[r²SCAN] Zr3NiRhPdAl3 (P-6): plasma frequency along the a axis = 1.3 eV, plasma frequency ω_p along c = 4.8 eV
[HSE06 with spin–orbit coupling] NiSi3P4 (I-42m): intrinsic Seebeck coefficient along the a axis at 600 K = 11 μV K⁻¹, intrinsic Seebeck coefficient along the a axis at 900 K = -1 μV K⁻¹, intrinsic Seebeck coefficient along the c axis at 600 K = 157 μV K⁻¹, intrinsic Seebeck coefficient along the c axis at 900 K = 64 μV K⁻¹
[r²SCAN] ZnAs2 (P21/c): Fröhlich polaron constant α of conduction electrons = 0.095, stabilisation energy of the electron polaron = 2.1 meV, electron polaron mass = 0.15 m₀, hole–LO-phonon Fröhlich coupling α_h = 0.157, polaron binding energy for holes = 3.5 meV, polaron-renormalised hole mass = 0.26 m₀
[r2SCAN+rVV10 and r2SCAN] γ-In2Se3 (P61) (remark: signs depend on the cell's orientation): e14 component of the piezoelectric stress tensor = -0.02 C/m2, e15 component of the piezoelectric stress tensor = 0.04 C/m2, e31 component of the piezoelectric stress tensor = -0.04 C/m2, e33 component of the piezoelectric stress tensor = -0.23 C/m2
[r²SCAN] EuFe2As2 (I4/mmm): mean on-site force constant Φ_ii of Eu = 52 N/m, mean on-site force constant Φ_ii of Fe = 136 N/m, mean on-site force constant Φ_ii of As = 137 N/m
[r²SCAN] CuCo4GaS8 (F-43m): vibrational free energy at 50 K = 51 meV per atom, vibrational free energy at 100 K = 50 meV per atom, vibrational free energy at 200 K = 40 meV per atom, vibrational free energy at 298 K = 22 meV per atom, vibrational free energy at 600 K = -74 meV per atom, vibrational free energy at 1000 K = -259 meV per atom
[r²SCAN] Y6S5 (C2/m): ħω_p = 2.8 eV, rms electron speed at E_F = 0.40 ×10⁶ m/s, density of states at the Fermi level for both spins = 0.42 per eV per atom, EPC constant λ = 0.39, electron-phonon coupling parameter for transport = 0.40, median phonon energy weighted by α_tr²F(ω)/ω = 15 meV
[r²SCAN] α-cristobalite GeO2 (P41212): distance between the nearest germanium and oxygen atoms = 1.74 Å
[r2SCAN+rVV10] Cs2ZrSe3 (Cmcm): ΔH_f = -1.64 eV per atom
[r²SCAN] BaCaGe (Pnma): Fröhlich polaron constant α of conduction electrons = 0.602, stabilisation energy of the electron polaron = 10 meV, electron polaron mass = 0.36 m₀, hole–LO-phonon Fröhlich coupling α_h = 1.03, polaron binding energy for holes = 18 meV, polaron-renormalised hole mass = 1.0 m₀
[r2SCAN+U] ZnMoF6 (R-3): constant-volume specific heat capacity at 298 K = 0.616 J/g·K
[r2SCAN and r2SCAN+rVV10] MgZnTeSe (R3m): ε_∞ = 5.83, ionic dielectric constant = 2.57, RI = 2.41, birefringence = 0.087, sub-bandgap reflectance = 0.172, electronic polarizability α_e = 16.1 Å³ per formula unit